r2SCAN+rVV10 predicts that non-crystalline In0.65Zn0.2Sn0.15O1.48 (remark: a learned potential made the glass) has a density of 6.599 g/cm³, a Young's modulus of 108 GPa, a mean coordination of the cations of 5.36, a mean bond length of 2.114 Å and a formation energy of -1.74 eV/atom. DFT (r2SCAN) gives non-crystalline La0.41Zr0.3Ta0.29O1.94 (remark: a learned potential made the glass) a static dielectric constant of 23.6. r2SCAN with HSE06's shift gives amorphous Si68B26P6 oxide (remark: a learned potential made the glass) a computed Tauc gap of 8.27 eV and a refractive index at 633 nm of 1.471. r2SCAN+rVV10 predicts that non-crystalline ZrSiOxNy (Zr:Si = 93:7, O:N = 71:29) (remark: a learned potential made the glass) has a density of 5.370 g/cm³, a Young's modulus of 135 GPa, a mean coordination of the cations of 5.99, a mean bond length of 2.129 Å and a formation energy of -2.99 eV/atom. DFT (r2SCAN) gives a-Fe0.57W0.08B0.35 (remark: a learned potential made the glass) a density of 8.539 g/cm³, a mean coordination of 11.9, a mean bond length of 2.413 Å and a formation energy of 0.000550 eV/atom. r2SCAN with HSE06's shift predicts that amorphous Si64Al27Ca9 oxynitride with 23% N (remark: a learned potential made the glass) has a computed Tauc gap of 5.75 eV and a refractive index at 633 nm of 1.660. r2SCAN with HSE06's shift predicts that non-crystalline HfAlOxNy (Hf:Al = 76:24, O:N = 84:16) (remark: a learned potential made the glass) has a computed Tauc gap of 4.28 eV and a refractive index at 633 nm of 2.139. r2SCAN+rVV10 gives non-crystalline Ti0.58Zn0.31Nb0.11O1.745 (remark: a learned potential made the glass) a density of 4.492 g/cm³, a Young's modulus of 106 GPa, a mean coordination of the cations of 5.28, a mean bond length of 1.954 Å and a formation energy of -2.85 eV/atom. DFT (r2SCAN) predicts that amorphous Sn43Ge29In28 oxide (remark: a learned potential made the glass) has a static dielectric constant of 13.8. r2SCAN with HSE06's shift predicts that amorphous Si58H42 at 1.776 g/cm³ (remark: a learned potential made the glass; this method failed a lab check: refractive index) has a refractive index at 633 nm of 3.033. r2SCAN+rVV10 gives non-crystalline Nb0.8Ti0.2O2.4 (remark: a learned potential made the glass) a mean coordination of the cations of 5.63, a mean bond length of 1.955 Å and a formation energy of -2.92 eV/atom. r2SCAN+rVV10 gives non-crystalline Hf0.44Zr0.39Sc0.17O1.915 (remark: a learned potential made the glass) a density of 6.810 g/cm³, a Young's modulus of 121 GPa, a mean coordination of the cations of 6.08, a mean bond length of 2.102 Å and a formation energy of -3.69 eV/atom. r2SCAN+rVV10 predicts that non-crystalline B0.47Mg0.19Zr0.18Si0.16O1.575 (remark: a learned potential made the glass) has a density of 3.102 g/cm³, a Young's modulus of 83.9 GPa, a mean coordination of the cations of 4.26, a mean bond length of 1.777 Å and a formation energy of -2.91 eV/atom. DFT (r2SCAN) gives amorphous Ge31As19Te28Se22 (remark: a learned potential made the glass) a static dielectric constant of 16.8. r2SCAN with HSE06's shift predicts that non-crystalline Ge0.36Sb0.16Te0.31Se0.17 (remark: a learned potential made the glass; this method failed a lab check: Tauc gap, between like materials) has a computed Tauc gap of 0.499 eV. r2SCAN with HSE06's shift predicts that amorphous Sb57Te43 (remark: a learned potential made the glass) has a refractive index at 1550 nm of 5.646. r2SCAN with HSE06's shift predicts that amorphous Si65Al35 oxynitride with 54% N (remark: a learned potential made the glass) has a computed Tauc gap of 5.09 eV and a refractive index at 633 nm of 1.836. r2SCAN with HSE06's shift predicts that amorphous Si40Se52Te8 (remark: a learned potential made the glass) has a refractive index at 1550 nm of 2.322. r2SCAN with HSE06's shift predicts that amorphous Si58Na29Mg13 oxide (remark: a learned potential made the glass) has a computed Tauc gap of 5.81 eV and a refractive index at 633 nm of 1.490. DFT (r2SCAN) predicts that non-crystalline Hf0.77Ta0.17Al0.06O2.055 (remark: a learned potential made the glass) has a static dielectric constant of 19.1. DFT (r2SCAN) predicts that non-crystalline Zr0.57B0.33P0.1 (remark: a learned potential made the glass) has a density of 5.905 g/cm³, a mean coordination of 10.8, a mean bond length of 2.827 Å and a formation energy of -0.554 eV/atom. r2SCAN+rVV10 predicts that non-crystalline Nb0.32Pb0.07Te0.61O2.09 (remark: a learned potential made the glass) has a density of 5.401 g/cm³, a Young's modulus of 53.2 GPa, a mean coordination of the cations of 4.73, a mean bond length of 2.017 Å and a formation energy of -1.75 eV/atom. DFT (r2SCAN) gives non-crystalline In0.51Ge0.22Si0.14Zn0.13O1.615 (remark: a learned potential made the glass) a static dielectric constant of 12.0. r2SCAN+rVV10 predicts that amorphous Ge42S30Se28 (remark: a learned potential made the glass) has a density of 3.903 g/cm³, a Young's modulus of 24.8 GPa, a mean coordination of 2.81, a mean bond length of 2.358 Å and a formation energy of -0.194 eV/atom.